1. RuTh₃I₃ [P2₁/m, #11]: r²SCAN+rVV10 volume per atom 34.4 Å³/atom
2. (0001) Sn₂AgNi surface [P-3m1, #164], no spin: r²SCAN+rVV10 surface energy 1.30 J m⁻²
3. In₅AuTe₈ [P-42m, #111]: r²SCAN+rVV10 volume per atom 34.7 Å³/atom
4. Zr₂Hf₂N₃ [C2/m, #12], molybdenum dissolved at low concentration: DFT (r2SCAN) solution energy of Mo relative to its pure element 1.78 eV, ΔH_sol(Mo) at saturation 1.94 eV, relaxation volume of the Mo solute -4.2 Å3
5. Zr15NbO32 [I222]: DFT (r2SCAN) (remark: the magnetic order is undecided) net spin moment 0.02 μ_B/atom
6. B2 MgAu [Pm-3m]: DFT (r2SCAN) shear modulus 33 GPa, Young modulus 90 GPa
7. (1 1 1) Ga₁₁ZnCo₄ surface [P2/m, #10]: DFT (r2SCAN) r2SCAN molecular adsorption energy of H₂ -0.88 eV
8. BiNiO4 [I41md]: DFT (r2SCAN) max. atomic moment 0.96 μB, volume magnetization μ0M 0.17 T, absolute DOS spin polarization at EF 79 %, min(E_non-FM) − EFM 25 meV per magnetic atom